DFT results

| Compound | System | Theory | Nearest-neighbour O_ads–Mo_surf distance [Å] |
|---|---|---|---|
| further O atom added to Mo(110) with an existing O coverage of 4.6 atoms nm⁻² | periodic surface cell of 1.75 square nanometres | rev-vdW-DF2 | 2.03 |